First-principles data

## β-Si3N4(0001) with 6.0 OH and 6.0 NH per nm², carrying the product of O-H* + Ru(EtCp)2 → O-Ru(EtCp)* + EtCpH, reaction Ru(EtCp)* + H2 → RuH(EtCp)* + H* (with that H on an atom that held the fragment), 1.50 nm² cell
ωB97M-V//r2SCAN+rVV10 results
remark: not checked against measurements; the slab has a lower form
saddle-point energy relative to the isolated reactants: 0.61 eV
energy of the adsorbed products relative to the separated reactants: -0.10 eV

## hydrolysis of the B–F bond in [B(OH)F2–F]⁻ by H2O in aqueous solution, 3 further explicit waters, in pure water, dissociative path
ωB97M-V/SMD//B3LYP-D4 results
remark: this method missed its lab check; no saddle was found, so a constrained structure stands in for it
Gibbs energy of the first transition state relative to the separated reactants (B-F breaks, 25 °C): 91.2 kJ/mol

## interstitial boron just below the Ni/Si-terminated (111) surface of NiSi, axes b < a < c, 1.3 B atoms/nm², most stable site 2.15 to 4.3 Å deep
BEEF-vdW on rescaled rev-vdW-DF2 geometries results
remark: the same calculation in rev-vdW-DF2 missed its lab check on pure metals
solution energy of boron with respect to gaseous BH3 less 3/2 H2 (exothermic negative): 0.66 eV
energy relative to adsorbed B: 1.53 eV

## BBr2(a) → BBr(a) + Br(a) on the Mo(321) facet
rev-vdW-DF2 results
Br–B distance in the transition state, breaking bond: 2.35 Å
absolute value of the transition-state imaginary frequency, frozen slab: 113 cm-1
net charge on the adsorbate at the saddle point (Bader partitioning): -0.95 e
change in forward activation energy on including zero-point energy: -0.01 eV

## a C dangling bond (backed by three Si) with added OH near the interface of SiO2 on the polar faces of 4H-SiC, 0.9 Å into the 4H-SiC from interface 2, the C face, (000-1), of 4H-SiC against SiO2
r2SCAN results
remark: one site in one model; the site was built around H, so may be tight; a lower structure may be missing; not checked against measurements
passivation reaction energy (negative if exothermic) exchanging atoms with O2 molecules and H2 molecules (Fermi level at mid-gap of 4H-SiC): -2.79 eV
passivation reaction energy (negative if exothermic) from H2O, releasing 1/2 H2 (Fermi level at mid-gap of 4H-SiC): -0.30 eV

## unimolecular decomposition of FeOBr2(g) to FeOBr(g) and Br(g)
B2GP-PLYP-D3(BJ)//ωB97X-D3(BJ) results
remark: not checked against measurements; the double hybrid and the other functionals disagree; spin-contaminated
bond dissociation energy (BDE) at 0 K: 0.77 eV

## Co(CH2CHCH)(CO)3 adsorbed on the Si-terminated CoSi2(111) surface
r2SCAN+rVV10//rev-vdW-DF2 results
remark: the same calculation in rev-vdW-DF2 missed its lab check
formation energy w.r.t. Co(s) + CH4(g) + H2O(g) + H2(g): 8.50 eV

## rutile TiO2 with 2 La for Ti and 2 interstitial Li in 8 formula units, lowest arrangement found, stress-free, space group Ima2, the ideal rutile cell's axes a ≤ b
PBEsol results
remark: not checked against measurements
unit-cell dimension a: 4.883 Å
cell parameter along the b axis: 4.883 Å
c: 3.303 Å
V/f.u.: 38.93 Å^3
maximum deviation from 90° of the angles between lattice vectors: 8.6 °

## (0001)-oriented wurtzite Al0.67Sc0.33N between shorted (111)-oriented rhodium electrodes, sharp-interface monodomain model, 8 cation planes, ordered supercell with zigzag minority-cation chains, Rh (fcc, Fm-3m) strained to the film's in-plane cell
r2SCAN+rVV10 results
remark: not checked against measurements
zero-field surface-normal polarization of the local structure at mid-thickness (layered hexagonal P6₃/mmc phase taken as P = 0): 106.8 μC/cm²
D (mid-film): 107.0 μC/cm²
out-of-plane strain ε_33 at the film's midplane (reference: bulk at the same in-plane lattice): 0.1 %
mean bulk cation–anion polar displacement along the out-of-plane direction: 0.50 Å

## reaction TiF* → Ti* + F* on Si-terminated C54-TiSi2(111) precovered with 8.8 Si per nm², 1.36 nm² of surface per periodic cell
optB88-vdW//rev-vdW-DF2 results
remark: the same calculation in rev-vdW-DF2 missed its lab check on clean surfaces' barriers; the surface itself rearranges; no saddle was found on the path
energy barrier of the proposed pathway from the adsorbed reactant: 0.92 eV
proposed-path E_max relative to infinitely separated product adsorbates: 0.17 eV
change in peak energy of the proposed reaction pathway from the clean surface, both referenced to the gas phase: -0.20 eV

## the first transition state in the aqueous cleavage of the Si-Si bond of Si(OH)3-SiH3 (a cluster model of silicon) by HF2⁻, 4 further explicit waters, etchant at 1 mol/L, associative path; at this point: Si-F forms
ωB97M-V/SMD//B3LYP-D4 results
Si-Si Wiberg bond order (bond to the leaving group): 0.90
intrinsic atomic orbital partial charge on the central silicon atom: 1.51 e
IAO partial charge of the leaving silicon atom: 0.32 e
Wiberg bond order of the Si–F bond being formed: 0.23

## orthorhombic rhodium silicide (RhSi) (space group Pnma)
r2SCAN + defect scattering theory results
remark: not checked against measurements; this defect holds the excess only below a site fraction of about 3e-08 at 400 °C; only the initial slope, as a whole at.% may add far less
ρ_0 per at.% excess Rh (dilute limit, Si vacancies): 588 uOhm cm

## homogeneous gas reaction IrH(CO)4 + H → Ir(CO)4 + H2 (abstraction by H)
PW6B95-D3(BJ)//ωB97X-D3(BJ) results
remark: the same calculation in ωB97M-V missed its lab check on transition metals' reaction enthalpies; strong spin-orbit coupling is left out
ΔH_r(T = 298 K): -137.4 kJ mol⁻¹

## aqueous oxidation of the Si-As bond of SiH2(OH)-AsH2 (a cluster model of arsenic-doped silicon) by H2O2, reactants plus 3 explicit H2O, etchant conc. 1 M, multistep oxidative route
ωB97M-V/C-PCM//B3LYP-D4 results
remark: this method missed its lab check
reactant-complex free energy at 25 °C, referenced to the free reactants: 28.1 kJ mol⁻¹
ΔG(separated reactants → intermediate adduct) at 25 °C: 69.7 kJ mol⁻¹
Gibbs energy of the second transition state relative to the separated reactants (As-O forms, Si-As breaks, O-O breaks and 2 H transfers, 25 °C): 102.6 kJ/mol
Gibbs free energy change from the separated reactants to the product complex at 25 °C: -362.8 kJ mol⁻¹

## CH2CHI/Ir(111)
optB88-vdW//rev-vdW-DF2 results
remark: the same calculation in rev-vdW-DF2 missed its lab check; some starts fell apart, so it may be short-lived
adsorption energy ΔE_ads (exothermic negative): -1.81 eV
formation energy (gas-phase references: CH4, HI, H2): 1.00 eV

## aqueous conversion of [ZnCl2(H2O)2] (tetrahedral, singlet) to [ZnCl2(H2O)4] (octahedral, singlet), any H2O consumed or released counted as liquid water
LC-ωPBE-D3(BJ)/SMD//B3LYP-D4 with no outer waters results
remark: not checked against measurements
standard Gibbs energy change at 25 °C: 35.0 kJ mol⁻¹

## interstitial H near the GeO2/Ge(001) interface, 0.8 Å inside a-GeO2 from interface 1, O coordination number 1 (q = +1) and 1 (q = -1)
HSE06 results
remark: one site in one model; one charge is only metastable; the H stays a proton, with its electrons on the stack's own atoms; this method missed its lab check
ε(+1/0) − E_VBM, Ge: 0.86 eV
depth of the (+1/0) transition level below the Ge conduction band edge: -0.19 eV
(+1/0) charge transition level above the VBM of amorphous GeO2: 4.39 eV
E_c − E(+1/0), amorphous GeO2: 0.80 eV

## bare Ru(0001), reaction Ru(dmbd)(CO)3 → Ru(dmbd)(CO)2* + CO* (Ru(dmbd)(CO)3 = tricarbonyl(2,3-dimethylbutadiene)ruthenium) at a full inhibitor layer of butanethiol (bound by BuSH → C4H9S* + ½ H2; 5.7 per nm²), 1.57 nm² cell, gas at 10 Pa
transition-state theory on rev-vdW-DF2//r2SCAN+rVV10 results
remark: not checked against measurements; from a constrained structure, not a true saddle; other bonds change too; the inhibitors move aside, over an unknown barrier; the top may be a constrained point on the way into the layer; with estimated vibrations
Arrhenius activation energy of the surface reaction starting from the adsorbed state at 250 °C: 4.15 eV
lg(k/s⁻¹) for the reaction starting from the adsorbed state, 250 °C: -28.3
log10 of the reaction probability per surface collision at 250 °C: -44.0

## low-density non-crystalline InGaZnO4 (mass density 5.53 g/cm³), In atom (neighbours O at 2.08, 2.13, 2.14, 2.41 and 2.58 Å; nearest metal Ga at 3.10 Å; 1.93 Å from the defect) with the most spin in its sphere at an O vacancy holding one H (charge 0; as H on metal; the missing O was bonded to 3 In and 1 Ga; nearest metals In at 1.9 Å, Zn at 2.1 Å, In at 2.3 Å, Ga at 3.0 Å and Ga at 3.5 Å)
r2SCAN results
remark: not checked against measurements; a learned potential made the glass; this method's Ga and In couplings were 30 to 70% too small in two measured radicals; the isotropic part lacks core polarization; this form is never the stable one in HSE06
¹¹⁵In isotropic hyperfine coupling constant: 3813 MHz
smallest-magnitude principal value of the ¹¹⁵In hyperfine tensor: 3745 MHz
middle eigenvalue of the In-115 hyperfine matrix (ordered by magnitude): 3750 MHz
principal value of A(¹¹⁵In) with the largest magnitude: 3944 MHz

## the gas-phase dissociative ionization e⁻ + AlH2Ph → AlHPh + H⁺ + 2 e⁻
r2SCAN-D4//ωB97X-D3(BJ) results
remark: not checked against measurements
0 K thermochemical threshold energy: 17.06 eV

## isolated neutral Si–Co diatomic system, lowest state found, impact parameter b = 0, vs. E_cm
scalar-relativistic MP2 results
remark: not checked against measurements
r_min(E = 100 eV): 0.875 Å
r_min(E = 300 eV): 0.671 Å
r_min(E = 1000 eV): 0.4535 Å
r_min(E = 3000 eV): 0.3005 Å

## initially unpassivated, dimerized silicon (100) in the buckled p(2×2) structure, after adsorbing 10.2 fluorine atoms per nm², simulation cell with a 1.18 nm² cross-section parallel to the surface
HSE06//r2SCAN+rVV10 results
remark: a rebuilt layer, which a real surface needn't reach; r2SCAN+rVV10 missed its lab check on level shifts
change in the vacuum level from the unmodified surface, with potentials aligned deep in the slab: 1.41 eV

## D022 Al3Hf, Al3Ti-type structure
r2SCAN results
remark: not checked against measurements
ħ²ω_p² (Drude, E ∥ a): 26.5 eV²
cc component of the squared intraband plasma frequency, (ħω_p,cc)²: 22.5 eV²

## a shorted capacitor of polar (Pca21) HfO2 (001) between Ta(110) electrodes, 8 cation planes thick, bcc Ta strained to fit the film, abrupt single-domain model, polarization counted from cubic fluorite, at the interface that the polarization points toward
r2SCAN+rVV10 results
remark: not checked against measurements
area-normalised count of contacts from film oxygen to electrode tantalum: 8.9 per nm²
shortest O(film)–Ta(electrode) distance: 2.02 Å
average O(film)–Ta(electrode) contact distance: 2.09 Å
area-normalised count of contacts from film hafnium to electrode tantalum: 36.9 per nm²
shortest Hf(film)–Ta(electrode) distance: 2.92 Å
average Hf(film)–Ta(electrode) contact distance: 3.45 Å

## w-ZnO:Be with Be at 25% of cation sites, (0001)-oriented film at -2% biaxial strain, single Zn36Be12O48 special quasirandom structure
r2SCAN results
remark: the same calculation in r2SCAN+rVV10 missed its lab check
high-frequency relative permittivity ε_∞ perpendicular to c: 3.81
high-frequency dielectric constant parallel to the c axis: 3.97

## Ni(CH2CHCH2)2 adsorbed on Al/Ni-terminated NiAl(110)
RPBE//rev-vdW-DF2 results
remark: the same calculation in rev-vdW-DF2 missed its lab check
adsorption energy ΔE_ads (exothermic negative): 0.56 eV
formation energy relative to Ni(s), CH4(g) and H2(g): 8.32 eV

## single Na atom on unsupported 1H-phase MoTe2 monolayer with one substitutional O at an upper-face Te site
RPBE on r2SCAN+rVV10 geometries results
remark: not checked against measurements; a lower path may be missing
penetration barrier from above, relative to the landing site: 4.11 eV
ΔE‡ for upward passage through the sheet, relative to the landing site on the lower face: 3.62 eV

## cubic indium(III) antimonide (InSb) (space group F-43m), glide on (111) with slip vector 1/6[11-2], glide set, 3% normal extension of the slip plane, enthalpy-type fault energy at the fixed normal stress this strain produces
LDA on r2SCAN geometries results
remark: not checked against measurements
γ_us (normal relaxation only): 838 mJ/m²
generalized stacking fault energy (GSFE) at the end of the slip path, relaxed only normal to the fault plane: 35.4 mJ/m²

## cubic ruthenium aluminide (RuAl) (space group Pm-3m), isolated [100] nanowire with a diameter of 0.95 nm, made, periodic Al8Ru8 cell of 16 atoms, current parallel to the wire, at 300 K
r2SCAN results
remark: not checked against measurements; magnetic here, unlike the bulk, perhaps spuriously; functionals differ widely on its moments
ballistic conductance: 11.0 G₀
specific ballistic conductance G_b/A: 1.20 ×10¹⁵ S/m²
ballistic conductance per area normalized to the bulk value: 0.949
(σ/τ)/(σ/τ)_bulk at equal constant τ: 0.769
ratio of majority-spin to total ballistic conductance: 45 %

## BN (space group F-43m), Ru on B's site
DD-RSH-CAM results
ZPL for capture of a valence-band hole (initial charge state 0): 3.72 eV
Franck–Condon shift for hole capture at charge 0: 0.64 eV
mean phonon energy ħω for hole capture at q = 0: 117 meV
Huang–Rhys factor (lower bound) for hole capture in the 0 charge state: 5.5
classical activation barrier to radiationless hole capture at a centre of charge 0: 3.70 eV
free-to-bound emission peak (radiative hole capture, initial q = 0): 3.08 eV

## amorphous InGaZnO_x (In/Ga/Zn molar ratio 3/1/2), O atom (bonded to 2 In and 1 Zn at 1.89 to 2.12 Å), pristine structure from quench run 2
r2SCAN results
remark: such values missed their lab check; a learned potential made the glass
¹⁷O quadrupole coupling constant (C_Q): 4.00 MHz
electric field gradient asymmetry parameter: 0.31

## monoclinic hafnium dioxide, complex of a Si atom occupying a Hf lattice site and a Si atom occupying a Hf lattice site (Si_Hf–Si_Hf), in the q = 0 charge state
r2SCAN results
net Bader charge of one oxygen atom located 3.1 Å from the centre of the defect: -1.31 e
net Bader charge of one oxygen atom located 3.3 Å from the centre of the defect: -1.32 e
net Bader charge of one oxygen atom located 3.5 Å from the centre of the defect: -1.27 e
net Bader charge of one oxygen atom located 3.6 Å from the centre of the defect: -1.41 e
2-atom average of the O net atomic charge (Bader) at 3.7 Å from the defect center: -1.48 e
net Bader charge of one oxygen atom located 4.5 Å from the centre of the defect: -1.29 e